Q: What does PBEsol give for TaNb3C2N2 (space group P-6m2) (remark: without LO-TO splitting)?
A: The highest optical phonon frequency at Γ is 740 cm⁻¹.

Q: What does HSE06 give for AuNi2Sn (space group P4/mmm) (remark: without LO-TO splitting)?
A: The highest optical phonon frequency at Γ is 212 cm⁻¹.

Q: What does PBEsol give for Au<sub>2</sub>RbCs<sub>3</sub>P<sub>2</sub> (space group Pm) (remark: without LO-TO splitting)?
A: The highest optical phonon frequency at Γ is 303 cm⁻¹.

Task: estimate the MACE-MPA-0 (machine-learned potential) result for Zn5CdS2Se4 (space group P1) (remark: without LO-TO splitting).
Answer: highest optical phonon frequency at Γ 284 cm⁻¹

Q: What does PBEsol give for HgK<sub>2</sub>SiS<sub>2</sub>Se<sub>2</sub> (space group C2) (remark: without LO-TO splitting)?
A: The highest optical phonon frequency at Γ is 513 cm⁻¹.

Q: What does r2SCAN+D3(BJ) give for AcOH (space group R-3m) (remark: without LO-TO splitting)?
A: The highest optical phonon frequency at Γ is 929 cm⁻¹.

Task: estimate the PBEsol result for ordered Si<sub>0.5</sub>Sn<sub>0.5</sub> (space group P3m1) (remark: without LO-TO splitting).
Answer: highest optical phonon frequency at Γ 345 cm⁻¹

Q: What does PBEsol give for Mg<sub>2</sub>BaAs<sub>2</sub> (space group I4/mmm) (remark: without LO-TO splitting)?
A: The highest optical phonon frequency at Γ is 304 cm⁻¹.

Q: What does PBEsol give for stannite SnHgCu<sub>2</sub>S<sub>4</sub> (remark: without LO-TO splitting)?
A: The highest optical phonon frequency at Γ is 337 cm⁻¹.

Task: estimate the SevenNet-0 (machine-learned potential) result for LaZnGa2 (space group P4/mmm) (remark: without LO-TO splitting).
Answer: highest optical phonon frequency at Γ 130 cm⁻¹

Task: estimate the r²SCAN result for double perovskite strontium aluminum niobate (-1% biaxial strain in the (110) plane) (remark: without LO-TO splitting).
Answer: highest optical phonon frequency at Γ 866 cm⁻¹

Task: estimate the PBEsol result for Nb4SiC2P (space group P-6m2) (remark: without LO-TO splitting).
Answer: highest optical phonon frequency at Γ 622 cm⁻¹

Q: What does PBEsol give for GaLiRbCsH<sub>6</sub> (space group P3m1) (remark: without LO-TO splitting)?
A: The highest optical phonon frequency at Γ is 1403 cm⁻¹.

Task: estimate the PET-MAD-S 1.6 (machine-learned potential) result for Pd<sub>2</sub>CaRaO<sub>6</sub> (space group P3m1) (remark: without LO-TO splitting).
Answer: highest optical phonon frequency at Γ 613 cm⁻¹

Q: What does PBEsol give for CoMn3Ni4 (space group P4/mmm) (+2.4% uniaxial strain along [110], other dimensions held) (remark: not the ground state; without LO-TO splitting)?
A: The highest optical phonon frequency at Γ is 278 cm⁻¹.

Task: estimate the r²SCAN result for CuAcOTe (space group P4/nmm) (+2% biaxial strain in the (001) plane) (remark: without LO-TO splitting).
Answer: highest optical phonon frequency at Γ 388 cm⁻¹